Calculated properties

YPtTiTe₅ [P3, trigonal] / r²SCAN+rVV10 / volume per atom 28.5 A^3/atom
Ga₂B₃ [P3̄, trigonal] / r2SCAN meta-GGA / volume per atom 11.9 A^3/atom
AgCuPtS2 [P-4m2] / r²SCAN+rVV10 / volume per atom 17.5 A^3/atom
Ti₇Ge [P6̄m2, hexagonal] / r2SCAN meta-GGA / volume per atom 16.6 A^3/atom
BaSc₂Sn₃ [I4/mmm, tetragonal] / r2SCAN meta-GGA / volume per atom 30.5 A^3/atom
CrIrSi₂ [Pnma, orthorhombic] / r2SCAN meta-GGA / volume per atom 14.2 A^3/atom
silicon sesquitelluride (Si₂Te₃) [P6₁22, hexagonal] / rev-vdW-DF2 / volume per atom 32.4 A^3/atom
Ba₂LuO₃(O₂) [Cm, monoclinic] / r2SCAN meta-GGA / volume per atom 16.6 A^3/atom